Calculated properties

| Crystal | Space group | System | Method | Remark | Result | experiment |
|---|---|---|---|---|---|---|
| iron palladium | No. 70 | - | DFT-r2SCAN | - | density of states within about 0.4 eV of the Fermi level 0.811 states/eV per atom; spin polarisation near the Fermi level -70.68 %; largest spin moment on one atom 3.275 μB | FePd (CuAuI type, P4/mmm): ordered moment = 2.85 μB (for Fe) |
| Lu1 O4 S3 Sc3 | No. 38 | - | DFT-PBEsol | - | theoretical band gap 1.5 eV | - |
| Li5 P1 S1 | No. 123 | - | DD-PBE0 | - | theoretical band gap 2.5 eV | - |
| As3 Ga3 In1 N1 | No. 6 | - | DFT-r2SCAN | - | lattice constant a 6.339 Å; lattice constant b 3.893 Å; lattice constant c 6.707 Å; density 5.647 g/cm³; mean distance to the nearest neighbour 2.229 Å; β of the conventional cell 90.27 ° | - |
| Cs1 Cu1 F6 Fr2 | No. 225 | - | DFT-HSE06 | - | hole mass (harmonic mean over directions) 1.600 m_e; shear modulus (Hill average) 10.27 GPa; Young's modulus (Hill average) 27.83 GPa; elastic constant C11 62.19 GPa; elastic constant C12 16.84 GPa; elastic constant C44 5.65 GPa | - |
| CuAu-ordered GaAlN2 | - | under 3 GPa pressure | DFT-PBEsol | without LO-TO splitting | highest zone-center phonon frequency 699 cm⁻¹ | - |
| NiCrF6 | R-3 | - | DFT-PBEsol | not the ground state; doubtful | lattice constant a 4.925 Å | - |
| Cd2ZnS3 | P63mc | - | PBEsol0 | - | theoretical smallest direct gap 2.885 eV | - |
| As1 Ba4 Br1 Cl1 Rh1 | No. 10 | under uniaxial strain of +1% in the [010] direction | DFT-r2SCAN | - | longest distance from Rh to its first shell of neighbours 3.135 Å; mean transverse strain -0.303 % | - |
| N1 Nb3 | No. 187 | at the lattice parameters of Re3N | rVV10 | - | theoretical band gap 0.0 eV | - |
| Ca2RhPdGa | Imm2 | - | DFT-HSE06 | - | lowest optical phonon at the zone centre (negative if imaginary) 104.5 cm⁻¹ | - |
| Al1 Ga2 P3 | No. 156 | at the lattice parameters of Ga2AlAs3 | DSH | - | theoretical smallest direct gap 2.055 eV | - |